Computed values

Pd substituting for Pt (10-fold site) in YScPt2 in P21/m (1 in 16) was studied in r2SCAN, where its average DOS within approximately ±0.4 eV of the Fermi level equals 0.511 states/eV per atom. Within HSE06, orthorhombic IrWO5 in Amm2 is found to have an average DOS within approximately ±0.4 eV of the Fermi level of 0.194 states/eV per atom. Within r2SCAN, a neutral native titanium interstitial in monoclinic ZnTiNb2O8 in P2 (periodic cell with 24 atoms) is found to have a maximum displacement of a host atom from its unrelaxed position of 0.325 Å. A (110) film of Ti4AlSb (ca. 10 Å thick, in the ordered crystal's own setting, outermost Ti sites occupied by Ta) was studied in HISS, where its calculated electronic band gap equals 0.00 eV. A sheet of Zr2VTe6 in C2/m (1 layer) was studied in r2SCAN+D3(BJ), where its electron work function equals 5.33 eV. Within r2SCAN, a neutral zirconium vacancy in a sheet of ZrS2Br2 (periodic cell with 30 atoms) is found to have an ionisation energy of 6.34 eV. Within HSE06, a neutral Zn vacancy (site 1 of 4) in ZrTi3Zn8 in P3m1 (36-atom cell, from the pure elements) (remark: doubtful: it includes the strain energy of another functional's geometry) is found to have a ΔEf of 1.67 eV. Within r2SCAN, magnesium on the scandium site (next to 2 As, 3 P and 1 Sb) in triclinic Sc6P3As2Sb in P-1 (1 in every 18 substituted) is found to have a cell parameter a of 3.850 Å, a length of lattice vector b of 7.778 Å, a c-axis lattice parameter of 8.652 Å, a ⟨d⟩ from the doped site to its 6 NNs of 2.769 Å and a ΔV_atom/V_atom of 0.290 %. Within PBEsol, orthorhombic Ba2HgSbBi in Cmc2_1 (remark: without LO-TO splitting) is found to have a highest optical phonon frequency at Γ of 117 cm-1. Within r2SCAN, tetragonal V5Se4 in I4/m is found to have a cell parameter a of 9.265 Å, a c-axis lattice parameter of 3.340 Å, a density ρ of 6.610 g/cc, a mean nearest-neighbour distance of 2.483 Å and a smallest interatomic separation of 2.464 Å. The (100) surface of Y3GeTe2 in Immm (4.2 Å film) was studied in SOGGA, where its calculated electronic band gap equals 0.00 eV. Within LDA, triclinic AgC2S2O6F6 in P-1 (remark: doubtful: it includes the strain energy of another functional's geometry) is found to have a formation energy from the elements of -1.42 eV atom⁻¹.